Computed values

Within r2SCAN, a sheet of HfSTe (+1% biaxial strain in its plane) (remark: doubtful) is found to have an electron affinity of 4.55 eV.
Within PBE, willemite-II Si₃N₄ (-2% biaxial strain parallel to (001)) is found to have a calculated smallest direct gap of 4.269 eV. Experimentally, unstrained Si3N4 (γ, spinel, Fd-3m) has a band gap of 5.05 eV.
Within optB88-vdW, VMgSrO₄ (I4mm, No. 107) (at a pressure of 5 GPa) is found to have a density of states within about 0.2 eV of the Fermi level of 0.314 states/eV per atom, a spin polarisation near the Fermi level of 83.45 % and a largest spin moment on one atom of 0.755 μB.
Cu₃Mg₂O₅ (R3m, No. 160) was studied in PBE, where its calculated band gap equals 0.00 eV.